Computed values

## Ba2Sc4ZrTiO12 (Pm)
PBEsol results
remark: doubtful
CBM effective mass: 5.39 m_e